DFT results

Q: What does DFT-PBE give for LuYCo4 in F-43m, #216?
A: The lattice constant a is 7.114 Å.

Q: What does DFT-PBE give for a substitutional S impurity at the As site (S_As) (next to 1 Ga and 3 In) in InGa2PAs2 in P3m1, #156 (25% S-doped)?
A: The lattice constant a is 4.110 Å, the lattice constant c is 10.20 Å, the mean distance from the doped site to its 4 nearest neighbours is 2.602 Å and the change in volume per atom is 0.776 %.

Q: What does DFT-r2SCAN give for TiPtSi2 in Pmn21, #31?
A: The lattice constant a is 3.990 Å, the lattice constant b is 5.661 Å, the lattice constant c is 5.094 Å, the density is 8.635 g/cm³, the mean distance to the nearest neighbour is 2.544 Å and the shortest distance between two atoms is 2.515 Å.

Q: What does DFT-PBE give for a substitutional Hf impurity at the La site (Hf_La) (5-fold site) in La2Bi in I4/mmm, #139 (substituted fraction x = 1/20)?
A: The lattice constant a is 4.678 Å, the lattice constant c is 18.46 Å, the mean distance from the doped site to its 5 nearest neighbours is 3.231 Å and the change in volume per atom is -2.264 %.

Q: What does DFT-PBE give for a substitutional Si impurity at the Al site (Si_Al) (site 3 of 3) in GaAl5N6 in R3, #146 (substituted fraction x = 1/20)?
A: The lattice constant a is 5.445 Å, the lattice constant c is 15.22 Å, the mean distance from the doped site to its 4 nearest neighbours is 1.791 Å and the change in volume per atom is 0.405 %.

Q: What does DFT-PBEsol give for TiVO4 in P-421m, #113?
A: The lattice constant a is 4.561 Å and the lattice constant c is 5.771 Å.

Task: estimate the DFT-PBEsol result for a substitutional C impurity at the N site (C_N) in γ-Ge3N4 (3.12% C-doped).
Answer: lattice constant a 8.245 Å, mean distance from the doped site to its 4 nearest neighbours 1.981 Å and change in volume per atom 0.508 %

Task: estimate the DFT-PBE result for HfNbCrN3 in P3m1.
Answer: lattice constant a 3.168 Å and lattice constant c 7.323 Å

Task: estimate the DFT (LDA) result for ScGa3Al2N6 in P3m1, #156.
Answer: lattice constant a 3.179 Å and lattice constant c 15.44 Å

Task: estimate the DFT-PBEsol result for a substitutional S impurity at the P site (S_P) in GaAlPSb in R3m, #160 (substituted fraction x = 1/7).
Answer: lattice constant a 4.102 Å, lattice constant c 20.10 Å, mean distance from the doped site to its 4 nearest neighbours 2.511 Å and change in volume per atom 0.401 %

Q: What does DFT-PBEsol give for RuNiSi2 in P4/mmm, #123?
A: The lattice constant a is 2.908 Å and the lattice constant c is 5.519 Å.

Task: estimate the DFT-PBE result for Ta2WPtSi4 in Pm, #6.
Answer: lattice constant a 4.746 Å, lattice constant b 4.190 Å, lattice constant c 6.199 Å, density 11.64 g/cm³, mean distance to the nearest neighbour 2.507 Å and β of the conventional cell 99.08 °

Task: estimate the DFT-PBEsol result for InGaAl2O6 in R3, #146.
Answer: lattice constant a 5.035 Å, lattice constant c 13.43 Å, density 5.654 g/cm³, mean distance to the nearest neighbour 1.922 Å and mean distance from Al to its 6 nearest neighbours 1.942 Å

Q: What does DFT-PBEsol give for HfTi2O6 in C2?
A: The lattice constant a is 10.27 Å, the lattice constant b is 5.730 Å and the lattice constant c is 6.390 Å.

Q: What does rev-vdW-DF2 give for a substitutional P impurity at the S site (P_S) in ordered MoS0.5Te1.5 in P-3m1, #164 (16.7% P-doped)?
A: The lattice constant a is 3.448 Å, the lattice constant c is 27.23 Å, the mean distance from the doped site to its 3 nearest neighbours is 2.438 Å and the change in volume per atom is 0.189 %.

Task: estimate the DFT-r2SCAN result for a substitutional O impurity at the N site (O_N) (site 3 of 3) in Zr6CN5 in Cmmm, #65 (20% O-doped).
Answer: lattice constant a 4.599 Å, lattice constant b 13.87 Å, lattice constant c 4.601 Å, mean distance from the doped site to its 6 nearest neighbours 2.328 Å and change in volume per atom -0.065 %